First-principles data

At the DFT (PBEsol) level, PbCdPAs (I212121, #24) shows a Hill-averaged shear modulus G_H of 21.50 GPa, a polycrystalline Young's modulus (Hill) of 56.76 GPa, an isotropic Poisson ratio (VRH) of 0.320, a longitudinal acoustic velocity (polycrystalline average) of 3.585 km s⁻¹, an isotropic aggregate V_S of 1.846 km s⁻¹ and a Debye temperature from elastic constants of 202.7 K.
According to hybrid DFT (HSE06), AlTe (Fm-3m, #225) (+0.75% [001] uniaxial strain) (remark: without LO-TO splitting) has a highest-frequency Γ mode without LO–TO splitting of 140 cm^-1.
At the SOGGA11 level, GaAl2Zn6V3 (C2/m, #12) (under biaxial strain of -2.25% in the (001) plane) shows an average volume per atom of 14 Å^3/atom.
According to DFT (r2SCAN), ordered In0.75Ga0.25As0.75Sb0.25 (R3m, #160) (remark: without LO-TO splitting) has a highest-frequency Γ mode without LO–TO splitting of 248 cm^-1.
At the PET-OMat-S (machine-learned potential) level, SnAu4Zn3 (Im-3m, #229) (remark: without LO-TO splitting) shows a highest-frequency Γ mode without LO–TO splitting of 159 cm^-1.
According to MVS, Zn2SeCl2 (C2/m, #12) has a calculated E_g of 1.6 eV.
According to DFT (PBEsol), NiRh5 (P4/mmm, #123) (pressurized to 4 GPa) (remark: without LO-TO splitting) has a highest-frequency Γ mode without LO–TO splitting of 267 cm^-1.
According to DFT (PBEsol), Zn2CuTa (P4mm, #99) (remark: without LO-TO splitting) has a highest-frequency Γ mode without LO–TO splitting of 218 cm^-1.